Computed values

Fe1 Ni1 Pt1 W1 [P4mm] was studied in DFT-PBEsol (remark: doubtful: it includes the strain energy of another functional's geometry), where its E_form equals -0.1 eV atom⁻¹.
Within PBE+D3(BJ), B2 N1 P1 [Pmm2] is found to have a unit cell dimension a of 2.826 angstrom, a length of lattice vector b of 6.702 angstrom, a cell length c of 5.035 angstrom, a crystallographic density Dx of 2.319 g cm⁻³ and an average nearest-neighbor distance ⟨dNN⟩ of 1.557 angstrom.
C1 N1 Nb1 Ta1 [P3m1] (at 2.5 GPa) was studied in DFT-PBEsol, where its unit cell dimension a equals 3.000 angstrom, its cell length c equals 5.429 angstrom, its crystallographic density Dx equals 11.76 g cm⁻³, its average nearest-neighbor distance ⟨dNN⟩ equals 2.192 angstrom, its shortest C nearest-neighbour distance equals 2.185 angstrom and its longest C bond length in the first coordination shell equals 2.185 angstrom.
Lu1 O3 Y1 [P3m1] was studied in AM05, where its hole effective mass mh* harmonically averaged over directions equals 0.828 m0.